Simulation summary

Task: estimate the r²SCAN + transition-state theory result for one H atom captured in an O vacancy in a-InGaZnO_x (In:Ga:Zn = 3:2:1) (site-averaged value) (remark: a learned potential made the glass; not checked against measurements; in r2SCAN it would probably ionise first at some sites; leaves out hops that are too fast for the theory, which lowers the mean).
Answer: log₁₀ Γ (Γ in s⁻¹), minimum-barrier H hop between metal sites, charge +1, T = 400 °C 1.3